Task: estimate the PW6B95-D3(BJ) on a saddle from the learned potential OrbMol-v2 result for the gas-phase reaction Pt(CH3O)F5 + CH3OH → Pt(CH3O)2F4 + HF (remark: not checked against measurements; DFT didn't confirm this saddle; a species has a lower, rearranged form; strong spin-orbit coupling is left out).
Answer: triplet-path energy of transition state 1 of 2 relative to the isolated reactants (electronic, no ZPE) -0.5 kJ mol⁻¹

Q: What does ωB97M-V on a saddle from the learned potential OrbMol-v2 give for the gas-phase reaction MoOF4 + Si(OSiH3)3 → MoF4 + Si(O)(OSiH3)3 (second reactant: a molecular model of an E′ centre, which is a threefold Si with an unpaired electron; surface modeled: silica) (remark: not checked against measurements; DFT didn't confirm this saddle)?
A: The transition-state electronic energy relative to the separated reactants (doublet path, step 2 of 2) is 66.6 kJ/mol.

Task: estimate the ωB97M-V on a saddle from the learned potential OrbMol-v2 result for the gas-phase ligand exchange Ir(acac)(cod) + SiH(CH3)3 → IrH(cod) + Si(CH3)3(OC(CH3)(CHC(CH3)(O))) (acac: acetylacetonate, cod: 1,5-cyclooctadiene) (remark: not checked against measurements; DFT didn't confirm this saddle).
Answer: electronic energy of the transition state for step 1 of 2 on the singlet pathway relative to the separated reactants -1.3 kJ mol⁻¹

Task: estimate the PW6B95-D3(BJ) on a saddle from the learned potential OrbMol-v2 result for the gas-phase ligand exchange Rh(acac)(cod) + AlH(CH3)2 → RhH(cod) + Al(acac)(CH3)2 (acac: acetylacetonate, cod: 1,5-cyclooctadiene) (remark: not checked against measurements; DFT didn't confirm this saddle).
Answer: electronic energy of the transition state for step 2 of 2 on the singlet pathway relative to the separated reactants -127.0 kJ mol⁻¹

Task: estimate the PW6B95-D3(BJ) on a saddle from the learned potential OrbMol-v2 result for the vapor-phase oxidative addition (OA) step Ni(CO)3 + N2H4 → Ni(NH2)2(CO)3 (remark: not checked against measurements; DFT didn't confirm this saddle).
Answer: relative electronic energy of the TS, triplet path, referenced to infinitely separated reactants 240.9 kJ mol⁻¹

Task: estimate the r2SCAN-D4 on a saddle from the learned potential OrbMol-v2 result for the insertion reaction RuCl4 + SiH2 → Ru(SiH2Cl)Cl3 in the gas phase (remark: not checked against measurements; DFT didn't confirm this saddle; a ground state's spin is unsure).
Answer: electronic energy of the transition state for step 1 of 2 on the singlet pathway relative to the separated reactants -58.0 kJ mol⁻¹ and electronic energy of the transition state for step 2 of 2 on the singlet pathway relative to the separated reactants -318.4 kJ mol⁻¹

Q: What does ωB97M-V on a saddle from the learned potential OrbMol-v2 give for the gas-phase ligand-exchange reaction VOCl3 + Al(C2H5)3 → VO(C2H5)Cl2 + Al(C2H5)2Cl (remark: not checked against measurements; DFT didn't confirm this saddle)?
A: The electronic energy of the transition state for step 2 of 2 on the singlet pathway relative to the separated reactants is -53.2 kJ mol⁻¹.

Task: estimate the ωB97M-V on a saddle from the learned potential OrbMol-v2 result for the gas-phase abstraction Si(CH3)3(N(CH3)2) + F → Si(CH3)3(N(CH2)(CH3)) + HF (remark: not checked against measurements; DFT didn't confirm this saddle).
Answer: ΔEel(TS) vs. isolated reactants for the S = 1/2 path -3.0 kJ mol⁻¹

Task: estimate the PW6B95-D3(BJ) on a saddle from the learned potential OrbMol-v2 result for the gas-phase oxidative addition Ru(CH3)Cp(CO) + Cl2 → Ru(CH3)CpCl2(CO) (remark: not checked against measurements; DFT didn't confirm this saddle).
Answer: Eel(TS) − ΣE_el(isolated reactants) for the singlet path -95.2 kJ mol⁻¹

Task: estimate the ωB97M-V on a saddle from the learned potential OrbMol-v2 result for the gas-phase protolysis RuCl3I + HI → RuCl2I2 + HCl (remark: not checked against measurements; DFT didn't confirm this saddle; a ground state's spin is unsure).
Answer: Eel(TS) − ΣE_el(isolated reactants) for the singlet path 44.7 kJ mol⁻¹

Task: estimate the PBE0-D3(BJ) on a saddle from the learned potential OrbMol-v2 result for the gas-phase ligand-exchange reaction Ta(CH3)3Cl2 + Zn(C2H5)2 → Ta(C2H5)(CH3)3Cl + Zn(C2H5)Cl (remark: not checked against measurements; DFT didn't confirm this saddle).
Answer: Eel(TS) − ΣE_el(isolated reactants) for the singlet path 18.9 kJ mol⁻¹

Task: estimate the PBE0-D3(BJ) on a saddle from the learned potential OrbMol-v2 result for the gas-phase ligand exchange WHCl5 + SiH4 → WH2Cl4 + SiH3Cl (remark: not checked against measurements; DFT didn't confirm this saddle).
Answer: Eel(TS) − ΣE_el(isolated reactants) for the singlet path 5.3 kJ mol⁻¹